Task: estimate the LAK on r2SCAN geometries result for an H atom (neighbours Zn at 1.62 Å (which has 3 O), In at 1.91 Å (4 O); nearest O at 2.45 and 2.58 Å) at an O vacancy with one H 4.0 Å away (charge -1; as H on metal; the missing O was bonded to 1 In, 1 Ga and 1 Zn; the metals nearest to the vacant site are Ga at 1.4 Å, In at 1.7 Å, Zn at 2.2 Å, Zn at 3.3 Å and In at 3.5 Å) in InGaZnO<sub>4</sub> in the amorphous state (remark: such values missed their lab check, which had only other elements; a learned potential made the glass; metals trap two of the electrons, and in HSE06 such forms are almost never as stable as charge +1).
Answer: quadrupole coupling C_Q of ²H 0.096 MHz and field-gradient asymmetry η 0.02

Task: estimate the HSE06 on r2SCAN geometries result for an H atom (of a hydroxyl; nearest O at 0.974 and 2.08 Å; its O has Ga at 1.94 Å (which has 5 O), Ga at 2.02 Å (5 O)) at interstitial H (charge +1; as a hydroxyl; nearest metals Ga at 2.4 Å, Ga at 2.5 Å, Ga at 2.9 Å, In at 3.0 Å and Ga at 3.1 Å) in non-crystalline In-Ga oxide of metal composition In:Ga = 1:5 (remark: such values missed their lab check, which had only other elements; a learned potential made the glass; includes a lasting rearrangement of the glass).
Answer: quadrupole coupling C_Q of ²H 0.274 MHz and field-gradient asymmetry η 0.06

Q: What does r2SCAN meta-GGA give for an H atom (of a hydroxyl; nearest O at 0.971 and 2.45 Å; its O has In at 2.24 Å (which has 6 O), In at 2.37 Å (6 O), In at 2.46 Å (6 O)) at interstitial H (charge +1; as a hydroxyl; nearest metals In at 2.7 Å, Zn at 2.7 Å, In at 2.8 Å, In at 2.9 Å and In at 3.2 Å) in non-crystalline In-Zn oxide of metal composition In:Zn = 5:1 (remark: such values missed their lab check, which had only other elements; a learned potential made the glass; includes a lasting rearrangement of the glass)?
A: The quadrupole coupling C_Q of ²H is 0.291 MHz and the field-gradient asymmetry η is 0.02.

Task: estimate the HSE06 on r2SCAN geometries result for an H atom (of a hydroxyl; nearest O at 0.969 and 2.36 Å; its O has Ga at 2.02 Å (which has 5 O), In at 2.17 Å (6 O), Zn at 2.23 Å (4 O)) at interstitial H (charge -1; as a hydroxyl; nearest metals Ga at 2.5 Å, Zn at 2.7 Å, In at 2.7 Å, Ga at 3.0 Å and In at 3.0 Å) in amorphous phase of In-Ga-Zn-O with 1:4:1 cation stoichiometry (remark: such values missed their lab check, which had only other elements; a learned potential made the glass; it may ionize in a larger cell; metals trap two of the electrons, and in HSE06 such forms are almost never as stable as charge +1; includes a lasting rearrangement of the glass).
Answer: quadrupole coupling C_Q of ²H 0.290 MHz and field-gradient asymmetry η 0.01